{"formula": "near-surface H out-diffusion in Mo(110)", "case": "H coverage 10.7 nm⁻² (6 atoms/cell), the most weakly held atom returning from its lowest-energy site at depth ≤2.15 Å to its lowest-energy surface site, the rest remaining adsorbed, no tunneling", "xc": "BEEF-vdW + harmonic transition-state theory on rescaled rev-vdW-DF2 geometries and vibrations", "remark": "not checked against measurements; rough, as the saddle is mainly a motion of other atoms; the saddle leads to a state with another adatom moved", "log₁₀(k/s⁻¹) at 200 °C": 13.0, "log₁₀(k/s⁻¹) at 300 °C": 13.1, "log₁₀(k/s⁻¹) at 400 °C": 13.1}
{"formula": "O diffusion toward the bulk at the Ru(10-10) surface", "case": "weakest-bound of 10 O adatoms per supercell (14.4 atoms/nm²), from its preferred subsurface site in the top 2.15 Å to its preferred site 2.15 to 4.3 Å below the surface, others still adsorbed", "xc": "BEEF-vdW + harmonic transition-state theory on rescaled rev-vdW-DF2 geometries and vibrations", "remark": "not checked against measurements", "log₁₀(k/s⁻¹) at 200 °C": -9.3, "log₁₀(k/s⁻¹) at 300 °C": -5.4, "log₁₀(k/s⁻¹) at 400 °C": -2.7}
{"formula": "H migration toward the Al-terminated (100) face of NiAl from below", "case": "H coverage 10.6 nm⁻² (7 atoms/cell), the most weakly held atom returning from its lowest-energy site at depth ≤2.15 Å to its lowest-energy surface site, the rest remaining adsorbed, no tunneling", "xc": "BEEF-vdW + harmonic transition-state theory on rescaled rev-vdW-DF2 geometries and vibrations", "remark": "not checked against measurements", "log₁₀(k/s⁻¹) at 200 °C": 12.5, "log₁₀(k/s⁻¹) at 300 °C": 12.7, "log₁₀(k/s⁻¹) at 400 °C": 12.8}
{"formula": "near-surface N out-diffusion in Nb(110)", "case": "1.6 N atoms/nm², from the lowest-energy site at a depth of 2.15–4.3 Å to the lowest-energy site within 2.15 Å below the surface", "xc": "BEEF-vdW + harmonic transition-state theory on rescaled rev-vdW-DF2 geometries and vibrations", "remark": "the same calculation in rev-vdW-DF2 missed its lab check", "log₁₀(k/s⁻¹) at 200 °C": -5.9, "log₁₀(k/s⁻¹) at 300 °C": -2.5, "log₁₀(k/s⁻¹) at 400 °C": -0.2}